HSE06+D3(BJ) run on GeAsSe (#52), +3% uniaxial strain parallel to [100] finished: calculated Eg^dir = 2.333 eV
SevenNet-0 (machine-learned potential) run on TiHfMn4 (P-3m1) finished: formation energy = -0.30 eV per atom
mBJ run on Rb3SbF6 (#146) finished: calculated Eg^dir = 6.034 eV
HISS run on PdAg4Zn4 (I4/mmm) finished: volume = 15.8 Å³/atom
DFT-PBEsol run on AgCa2AlTe4 (silver calcium aluminum telluride) (#121) finished: calculated energy gap = 1.59 eV
EAM (force field) run on TaCu (Pm-3m) finished: volume = 14.5 Å³/atom
DFT-r2SCAN run on HfVMo2N4 (hafnium vanadium molybdenum nitride) (#156) (remark: doubtful: the average over energy may be far from the value at the Fermi level itself, and can even change the other way) finished: mean density of states in a window of roughly ±0.2 eV centred on EF = 0.444 states/eV per atom
HSE06+BSE run on SrBF5 (#31) finished: binding energy Eb of the lowest-energy direct exciton = 2.100 eV, lowest bright exciton energy = 8.089 eV, onset of the high-absorption region (α ≥ 10/μm) = 7.902 eV, reflectance at 589 nm = 4.113 %, refractive index n (λ = 589 nm) = 1.509, refractive index n (λ = 193 nm) = 1.661
DFT-PBEsol run on LaY4 intermetallic (#166) (remark: without LO-TO splitting) finished: highest Γ-point phonon frequency = 134 cm-1
DFT-r2SCAN run on Pt2Pd8MgInGe2 (#139), biaxially strained by +3.6% in the (001) plane finished: volume = 16.4 Å³/atom
DFT-r2SCAN run on ordered GaSb0.5As0.5 (#187) finished: mean density of states in a window of roughly ±0.4 eV centred on EF = 0.390 states/eV per atom
DFT-HSE06 run on Co2PdFe4 intermetallic (#107), biaxially strained by +1.6% in the (110) plane finished: mean density of states in a window of roughly ±0.2 eV centred on EF = 0.303 states/eV per atom, spin polarization ratio near the Fermi energy = -31.21 %, max. atomic spin moment ms = 3.342 μ_B
DFT-r2SCAN run on Ba3ZrTi2O9 (Pmm2), at 1.5 GPa finished: cell parameter a = 4.067 Å, b-axis length = 12.07 Å, lattice parameter c = 4.137 Å, crystal density = 6.074 g/cm3, avg. NN distance rNN = 2.122 Å, shortest center-to-vertex distance in the Zr coordination polyhedron = 2.033 Å
HISS run on MgCrMn2B4 (magnesium chromium manganese boride) (#47) finished: volume = 8.8 Å³/atom
PET-OMat-S (machine-learned potential) run on InGa2BSb4 (#160) finished: compression modulus = 48 GPa
Stillinger-Weber (force field) run on Hg2Zn3STe4 (R3m) finished: C44 = 18.28 GPa, isotropic Poisson ratio (VRH) = 0.350, polycrystalline longitudinal sound velocity = 3.352 km s⁻¹, transverse elastic wave velocity in the polycrystal = 1.609 km s⁻¹, Debye characteristic temperature from elastic data = 176.9 K